α-quartz silica (P3221, trigonal), B substitutional on Si complexed with a B substitutional on Si, charge -1, spin 1/2, about C1 symmetry, nucleus: O with 1 B at 1.43 Å and 1 Si at 1.59 Å, 2.39 Å from the atom with the most spin by r2SCAN on HSE06 geometries (remark: in a test radical the isotropic part was over 25% off the all-electron value) → isotropic ¹⁷O hyperfine coupling a -7.99 MHz, axial ¹⁷O hyperfine coupling b (A∥ = a + 2b) -13.0 MHz
otherwise hydrogen-covered silicon (110) surface, reaction AsH2C(CH3)3(g) → AsHC(CH3)3* + H* (dissociative adsorption) at two bonded surface atoms (bare Si and bare Si), periodic surface cell, 1.25 nm² by rev-vdW-DF2//r2SCAN+rVV10 (remark: r2SCAN+rVV10 missed its lab check on barriers) → activation barrier (from the adsorbed state) 0.49 eV, transition-state energy (relative to the separated reactants) -0.58 eV, reverse barrier 1.53 eV
Ru_4 on bare β-Mo2N-type tetragonal W2N(001), non-reacted adsorption configuration by r2SCAN+rVV10 (remark: this method missed its lab check; rests on an intact structure that is metastable against reacting with the surface; the slab's magnetism may be an artefact; the surface is metastable, as it has a lower form) → energy of the heaped or upright form less the flat-lying form 0.91 eV
4H-silicon carbide (P63mc, hexagonal), Si vacancy complexed with H in an interstitial position, 4H polytype, charge -1, spin 1, on the hexagonal site of Si, about C3v symmetry, nucleus: Si with 4 C at 1.83 to 1.91 Å, 1.83 Å from the atom with the most spin, mean of 6 alike by DD-PBE0 on HSE06 geometries → net spin on the atom (in its Voronoi cell) 0.010 electrons
AlN(0001) with θ(NH2) = 0.75 and θ(NH3) = 0.25 per top-layer Al atom, bis(ethylbenzene)molybdenum adsorbed, simulation cell cross-section 1.00 nm² by r2SCAN+rVV10 (remark: the polar slab has an unscreened field) → shortest distance from the molecule's H to the surface's H 2.07 Å, net Bader charge of the adsorbed molecule -0.02 e
AlCl3 adsorbed on Pt(111), with a quarter layer of O in fcc hollows (2×2), coverage 0.94 per nm², intact by r2SCAN+rVV10 → shortest bond from adsorbate Cl to surface Pt 2.47 Å, shortest bond from adsorbate Al to surface O 1.80 Å, largest change in Al-Cl bond length on adsorption 0.182 Å
rock-salt magnesium oxide, Rh substitutional on Mg, in the q = +1 charge state by r²SCAN → on-site force constant of Rh (in any direction) 32.1 eV/Å²
tBuOH adsorbed on bare Rh(111), coverage 1.01 per nm², intact by r2SCAN+rVV10 → shortest bond from adsorbate O to surface Rh 2.21 Å, largest change in C-O bond length on adsorption 0.034 Å, largest change in C-C bond length on adsorption -0.012 Å
the gas-phase reaction InH2(NiPr2) → InH + HNiPr2 by transition-state theory on ωB97M(2)//PBE0-D3(BJ) (remark: not checked against measurements) → log10 of the high-pressure rate constant in s⁻¹ (200 °C) -9.1, log10 of the high-pressure rate constant in s⁻¹ (300 °C) -5.2, log10 of the high-pressure rate constant in s⁻¹ (400 °C) -2.4
AlMe3 adsorbed on bare TiN(100), coverage 0.86 per nm², intact by vdW-DF2 → shortest bond from adsorbate Al to surface N 2.00 Å
an O vacancy near the interface of Al2O3 on cation-terminated In0.5Ga0.5As(001), 0.0 Å into the amorphous Al2O3 from interface 2, the lower cation-terminated (001) face of In0.5Ga0.5As against Al2O3, at a site bonded to 1 Al + 1 Ga + 1 In by HISS (remark: one site in one model; one charge is only metastable; not converged with the cell's size; a lower structure may be missing; the same calculation in HSE06 missed its lab check) → transition level above valence band of In0.5Ga0.5As (+2/0) 1.20 eV
amorphous InGaZnO4 (cooled at 3 K/ps), Ga atom (bonded to 5 O; 2.20 Å from the defect) at an O vacancy (charge +2; the missing O was bonded to 1 In, 1 Ga and 2 Zn; nearest metals Zn at 2.1 Å, Zn at 2.2 Å, Ga at 2.2 Å, In at 2.3 Å and Ga at 2.9 Å) by r²SCAN (remark: such values missed their lab check; a learned potential made the glass) → quadrupole coupling C_Q of ⁷¹Ga 11.1 MHz, field-gradient asymmetry η 0.54
monoclinic zirconia, Al substitutional on Zr, charge 0, spin 1/2, about C1 symmetry, nucleus: Zr with 7 O at 2.04 to 2.30 Å, 4.77 Å from the atom with the most spin by r2SCAN on HSE06 geometries (remark: a lower, rearranged state exists; the isotropic part lacks core polarization; in a test radical the isotropic part was over 25% off the all-electron value) → axial ⁹¹Zr hyperfine coupling b (A∥ = a + 2b) -0.60 MHz
vapor-phase elimination of atomic Cl from ZrCl3(NCO) to give ZrCl2(NCO) by ωB97M-V//ωB97X-D3(BJ) (remark: not checked against measurements) → bond dissociation energy at 0 K 4.91 eV
vacancy on the Ti sublattice at the Si-terminated (111) facet of TiSi2 (C54), ideal cut, with a the shortest axis and c the longest by RPBE (remark: the same calculation in r2SCAN missed its lab check on pure metals' adatoms; a lower path may exist; another, rearranged cut of this plane is lower) → migration barrier (along [-110]) 2.63 eV, activation energy of diffusion, formation plus migration (along [-110], stoichiometric crystal at 300 °C) 3.58 eV, migration barrier (across [-110]) 2.78 eV, activation energy of diffusion, formation plus migration (across [-110], stoichiometric crystal at 300 °C) 3.73 eV
the reaction H2* → 2 H* on Mo(110) precovered with 7.1 CO per nm², 1.12 nm² cell by optB88-vdW//rev-vdW-DF2 (remark: the same calculation in rev-vdW-DF2 missed its lab check on clean surfaces' barriers) → activation barrier from the adsorbed reactant 0.16 eV, reverse activation barrier from the separately adsorbed products 0.95 eV, energy of the transition state relative to the gas-phase reactant -0.14 eV, energy of the transition state less that on the clean surface, both relative to the gas 0.13 eV
Ta(110) with Mo on 1/4 of the lattice sites of the first layer by r2SCAN+rVV10 (remark: the added element's arrangement is assumed) → work function 4.85 eV
tetragonal Be12Co (I4/mmm, tetragonal), r2SCAN-relaxed structure by r²SCAN → product ρλ of resistivity and mean free path (constant mean free path, along a) 20.5 ×10⁻¹⁶ Ω m², product ρλ of resistivity and mean free path (constant mean free path, along c) 18.5 ×10⁻¹⁶ Ω m², product ρλ of resistivity and mean free path (constant mean free path, from the conductivity's mean over directions) 19.8 ×10⁻¹⁶ Ω m²
simulation model 2 of a non-crystalline SiO2 layer over non-crystalline InGaZnO4, In atom (bonded to 5 O at 2.04 to 2.22 Å; 0.2 Å into the amorphous SiO2 from the interface) in a stack by PBEsol ΔSCF on HSE06 geometries (remark: atoms' shifts narrowly missed their lab check; one small model of the interface; includes this model's interface dipole) → core-level In 3d binding-energy shift (relative to the mean line inside the amorphous InGaZnO4) 0.97 eV, initial-state part of the In 3d shift (relative to the mean line inside the amorphous InGaZnO4) 0.74 eV, final-state (screening) part of the In 3d shift (relative to the mean line inside the amorphous InGaZnO4) 0.23 eV
gaseous MoOClI, name: chloroiodooxomolybdenum by CCSD(T)//ωB97X-D3(BJ) (remark: not checked against measurements; probably a little low, as the bonds to iodine come out too short) → vertical electron affinity 2.11 eV, anion vertical detachment energy 2.25 eV
amorphous mixed oxide of indium, gallium and zinc in the atomic proportions 3:1:1, O atom (neighbours Ga at 1.90 Å (which has 4 O), In at 2.22 Å (6 O), In at 2.32 Å (6 O)), pristine, quenched model 4, 1 eV broadening, energies calibrated against the measured ZnO peak by r2SCAN with half a core hole (remark: not checked against measurements; a learned potential made the glass) → peak cross-section of the O K-edge absorption (1st of 3 peaks) 1.36 Mb, peak cross-section of the O K-edge absorption (2nd of 3 peaks) 1.01 Mb, peak cross-section of the O K-edge absorption (3rd of 3 peaks) 0.50 Mb
HfZrO4 (Pc), Al on Zr's site next to interstitial H, polar orthorhombic phase, Hf and Zr in alternate (001) planes, charge -2, atom: Al with 6 O at 1.91 to 2.07 Å, part of the defect by PBEsol ΔSCF on r2SCAN geometries (remark: such values missed their lab check, which had only other elements) → core-level Al 2p binding-energy shift (relative to Al on Hf's site at charge -1) -0.09 eV
amorphous HfO2 with 6.7 OH/nm², reaction [C6H6N]* + Hf(MeCp)2Me(OMe) → Me* + [C6H6N]Hf(MeCp)2(OMe) (Hf(MeCp)2Me(OMe) = methoxo(methyl)bis(methylcyclopentadienyl)hafnium) at a full inhibitor layer of aniline (bound by aniline + OH* → C6H6N* + H2O; 4.2 per nm²), less one molecule per cell,, simulation cell cross-section 1.19 nm² by optB88-vdW//r2SCAN+rVV10 (remark: not checked against measurements; one patch of a glass that a learned potential made) → transition-state energy (relative to the separated reactants) 1.15 eV, activation barrier (from the adsorbed state) 2.28 eV, reaction energy (from the separated reactants to the adsorbed products) -0.60 eV, reaction energy (from the separated reactants to the separated products) 0.74 eV
β-Ga2O3 (C2/m) with Ce on 8.33% of the Ga sites (3.2×10²¹ cm⁻³), periodic array of neutral dopants, site beside 6 O, at the undoped r2SCAN lattice by r²SCAN (remark: the same calculation in HSE06 missed its lab check; dopant states pin the Fermi level, so the carrier count is an estimate) → change from spin-orbit coupling in the optical effective mass (undoped host with as many electrons in rigid bands) 0.0 %